Simulation summary

RPBE//rev-vdW-DF2 run on (CH₃)₂NNH₂ on Mo(110) (remark: the same calculation in rev-vdW-DF2 missed its lab check on binding energies) finished: harmonic free energy of adsorption at 10 Pa and 200 °C = 0.77 eV, harmonic free energy of adsorption at 10 Pa and 300 °C = 1.05 eV, harmonic free energy of adsorption at 10 Pa and 400 °C = 1.32 eV
r²SCAN+rVV10//rev-vdW-DF2 run on N₂H₄ on Ru(101̄1) (remark: the same calculation in rev-vdW-DF2 missed its lab check on binding energies) finished: harmonic free energy of adsorption at 10 Pa and 200 °C = -0.71 eV, harmonic free energy of adsorption at 10 Pa and 300 °C = -0.45 eV, harmonic free energy of adsorption at 10 Pa and 400 °C = -0.20 eV
rev-vdW-DF2 run on AlF on Ir(111) (remark: this method missed its lab check on binding energies) finished: harmonic free energy of adsorption at 10 Pa and 200 °C = -2.21 eV, harmonic free energy of adsorption at 10 Pa and 300 °C = -1.98 eV, harmonic free energy of adsorption at 10 Pa and 400 °C = -1.74 eV
rev-vdW-DF2 run on adsorbed CH₃C(CH₃)O on Si-terminated C54-TiSi₂(111) (remark: this method missed its lab check on binding energies) finished: harmonic free energy of adsorption at 10 Pa and 200 °C = 0.28 eV, harmonic free energy of adsorption at 10 Pa and 300 °C = 0.57 eV, harmonic free energy of adsorption at 10 Pa and 400 °C = 0.86 eV
RPBE//rev-vdW-DF2 run on MoF5 adsorbed on Si-terminated tetragonal MoSi2(112) (remark: the same calculation in rev-vdW-DF2 missed its lab check on binding energies) finished: harmonic free energy of adsorption at 10 Pa and 200 °C = -0.30 eV, harmonic free energy of adsorption at 10 Pa and 300 °C = -0.01 eV, harmonic free energy of adsorption at 10 Pa and 400 °C = 0.28 eV
r²SCAN+rVV10//rev-vdW-DF2 run on Al(N(CH3)2)2Cp adsorbed on Al-terminated γ-TiAl(110) (remark: the same calculation in rev-vdW-DF2 missed its lab check on binding energies; the slab's lower magnetic state isn't used) finished: harmonic free energy of adsorption at 10 Pa and 200 °C = -1.08 eV, harmonic free energy of adsorption at 10 Pa and 300 °C = -0.74 eV, harmonic free energy of adsorption at 10 Pa and 400 °C = -0.40 eV
RPBE//rev-vdW-DF2 run on ZnCl₂ on Rh(111) (remark: the same calculation in rev-vdW-DF2 missed its lab check on binding energies; some starts fell apart, so it may be short-lived) finished: harmonic free energy of adsorption at 10 Pa and 200 °C = 0.43 eV, harmonic free energy of adsorption at 10 Pa and 300 °C = 0.66 eV, harmonic free energy of adsorption at 10 Pa and 400 °C = 0.88 eV
rev-vdW-DF2 run on Hacac adsorbed on Al-terminated θ-CuAl2(001), Hacac: acetylacetone (enol) (remark: this method missed its lab check on binding energies) finished: harmonic free energy of adsorption at 10 Pa and 200 °C = -0.49 eV, harmonic free energy of adsorption at 10 Pa and 300 °C = -0.18 eV, harmonic free energy of adsorption at 10 Pa and 400 °C = 0.13 eV
rev-vdW-DF2 run on AlH₂(CH₂CHCH₂) adsorbed on the Al/Ni-terminated NiAl(110) surface (remark: this method missed its lab check on binding energies) finished: harmonic free energy of adsorption at 10 Pa and 200 °C = -0.76 eV, harmonic free energy of adsorption at 10 Pa and 300 °C = -0.49 eV, harmonic free energy of adsorption at 10 Pa and 400 °C = -0.22 eV
rev-vdW-DF2 run on Si₃H₈ adsorbed on the (010) surface of NiSi with mixed Ni/Si termination (lattice parameters b < a < c) (remark: this method missed its lab check on binding energies; an adsorbate has partly split; some starts fell apart, so it may be short-lived) finished: harmonic free energy of adsorption at 10 Pa and 200 °C = -0.27 eV, harmonic free energy of adsorption at 10 Pa and 300 °C = 0.02 eV, harmonic free energy of adsorption at 10 Pa and 400 °C = 0.31 eV